{"compound": "Be-doped GaAs (F-43m, 3.4×10²⁰ cm⁻³, 1.56% of Ga sites substituted)", "system": "r2SCAN cell size and shape kept as before doping, periodically spaced neutral dopants, local point group -43m", "method": "DFT-r2SCAN", "remark": "not checked against measurements", "mean nearest-neighbor distance of Be [Å]": 2.294, "displacement of Be from the lattice site [Å]": 0.00, "mean nearest-neighbor distance of the replaced atom in the undoped host [Å]": 2.454}